r2SCAN+rVV10 gives the reaction Ge-O-H* + SiH3(NiPr2) → Ge-O-SiH3* + HNiPr2 (next cycle's ligand exchange; following O-H* + GeCl4 → O-GeCl3* + HCl and then O-GeCl3* + H2O → O-GeCl2(OH)* + HCl and then O-GeCl2(OH)* + H2O → O-GeCl(OH)2* + HCl and then O-GeCl(OH)2* + H2O → O-Ge(OH)3* + HCl; the grafted Ge is bonded to one O of the surface) on low-cristobalite SiO₂(101) carrying 4.9 single (Q³) SiOH groups per 100 Å² (computational cell spanning 1.63 nm^2) a ZPE contribution to the adsorption energy of the intact reactant of -0.03 eV and a ZPE correction to the reaction energy from separated reactants to separated products of 0.02 eV.

r2SCAN+rVV10 predicts that the ligand transfer F* + AlCl2(CH3) → Cl* + AlFCl(CH3), which hands Cl to a top Sc atom (originally bonded to 5 F) on ScF3(100) at its fivefold site (1.62 nm² cell) has a ZPVE correction to the adsorption energy before reaction of 0.06 eV and a ZPE correction to the reaction energy (separated reactants → separated products) of 0.01 eV.

r2SCAN+rVV10 predicts that the reaction CoCp2 → Co(C5H5)* + C5H5* (dissociative adsorption) on uncovered Co(0001) surface (0.84 nm² simulation cell) has a change in zero-point energy on adsorption, before reaction of 0.00 eV and a ΔE_ZPE of the product state, referenced to the separated reactants of -0.05 eV.

r2SCAN+rVV10 predicts that the ligand transfer F* + CF3COOH → CF3COO* + HF, which hands CF3COO to a top Li atom (originally bonded to 5 F) on LiF(100) facet (in-plane supercell area: 1.18 nm2) has a ZPVE correction to the adsorption energy before reaction of 0.03 eV.

r2SCAN+rVV10 predicts that the reaction AsH2C(CH3)3(g) + Cl* → AsHC(CH3)3* + HCl(g) (exchange with a surface group; the molecule's H atom bonds to the surface group's Cl atom, and the rest of the molecule stays on the surface) at a surface Al atom on otherwise adsorbate-free AlAs(110) surface (neighbouring As site occupied by H, cell area 1.36 nm²) has a change in zero-point energy on adsorption, before reaction of 0.02 eV and a ZPE correction to the reaction energy, separated reactants → separated products of -0.07 eV.

r2SCAN+rVV10 predicts that the reaction O-H* + GaCl3 → O-GaCl2* + HCl (first ligand exchange) on amorphous InGaZnO4 with 6.9 OH per nm² (1.16 nm² cell) (remark: includes a rearrangement of the surface; one patch of a glass that a learned potential made) has a ZPE contribution to the adsorption energy of the intact reactant of 0.03 eV.

r2SCAN+rVV10 predicts that the reaction NH2* + HCOOH → O2CH* + NH3 (surface group's replacement) on GaN(10-10), with one NH2 on each top Ga and one H on each top N (0.99 nm² cell) has a ZPE contribution to the adsorption energy of the intact reactant of -0.01 eV and a ZPE correction to the reaction energy from separated reactants to separated products of -0.05 eV.

r2SCAN+rVV10 gives the reaction O-H* + Al(acac)3 → O-Al(acac)2* + Hacac (first ligand exchange) on hydroxylated α-Al₂O₃(0001) with 15.3 bridging OH per nm² (computational cell spanning 1.37 nm^2) (remark: a bond of the adsorbed molecule has already changed; includes a rearrangement of the surface) a ZPE contribution to the adsorption energy of the intact reactant of -0.02 eV.

r2SCAN+rVV10 gives the etch step (*Si)3CH + Cl(g) → (*Si)3C• + HCl(g) (Cl• taking H) on monolayer-H-covered 4H-SiC(0001̄), one H per top-layer C atom (in-plane supercell area: 0.98 nm2) (remark: on the hexagonally stacked one of this polytype's two terraces; the gas has taken charge in one state, which semilocal DFT tends to put too low; without the halogen atom's spin-orbit coupling) a ZPVE correction to the adsorption energy before reaction of 0 eV.

r2SCAN+rVV10 gives the etch step CHF3(g) → CF2 (near the surface, with no covalent bond to it) + F (on 1 Ti) + H (on 1 O), with the surface's Ti-O parted (CHF3 breaking its C-F bond) on bare anatase TiO2(001) (1.28 nm² cell) (remark: the surface is metastable, as it has a lower form) a ZPVE correction to the adsorption energy before reaction of 0.04 eV and a zero-point contribution to the reaction energy, referenced to the separated reactants and taken to the product of -0.10 eV.

r2SCAN+rVV10 predicts that the etch step NF3(g) → F (on 1 Ta) + NF2 (on 1 Ta) (NF3 breaking its N-F bond) on bare TaC(100) (1.29 nm² cell) has a ZPVE correction to the adsorption energy before reaction of 0.02 eV and a zero-point contribution to the reaction energy, referenced to the separated reactants and taken to the product of 0.00 eV.

r2SCAN+rVV10 predicts that the reaction AsH2C(CH3)3(g) → AsHC(CH3)3* + H* (dissociative adsorption) at two top atoms that face each other across a trough (bare Si and bare Si) on otherwise H-covered Si(110) (1.25 nm² cell) (remark: that state lies past the path's highest saddle) has a change in zero-point energy on adsorption, before reaction of 0.02 eV.